compound	case	method	remark	energy of the final state relative to the neutral dangling bond alone and HF in the gas [eV]
Si DB (Si_3 back-bonded) near SiO2/Si0.75Ge0.25(001), with Si0.75Ge0.25 strained to Si	0.8 Å into the Si0.75Ge0.25 from interface 2, total charge 0, reaction: Si• + HF → Si-F + H	LC-ωPBE	one path at one site in one model; the released atom ends up bonded, not free; the products have a lower arrangement; not checked against measurements	-0.22
near-interface Si dangling bond with two C and one N back-bonds at nitrided SiO2 on 4H-SiC(11-20)	0.6 Å into the 4H-SiC from interface 1, total charge 0, reaction: Si• + HF → Si-F + H	HISS	one path at one site in one model; the products have a lower arrangement; not checked against measurements	-0.26